Computed values

| formula | space group | system | theory | result |
|---|---|---|---|---|
| C$_3$N$_6$Y$_2$ | #12 | -1.2% biaxial strain in the (001) plane | PBEsol | strain energy E$_s$ 2.129 meV per atom; average in-plane stress (σ$_{xx}$ + σ$_{yy}$)/2 (tensile > 0) -2.126 GPa |
| In$_5$Ta$_4$Zn | #123 | - | HSE06 | formation energy per atom 0.17 eV/atom |
| AuSr$_4$Zn$_3$ | #25 | -1% biaxial strain in the (001) plane | HISS+SOC | DOS within ~0.2 eV of E$_F$ 0.641 states/eV per atom |
| RhTa | #123 | - | r2SCAN | formation energy per atom -0.50 eV/atom |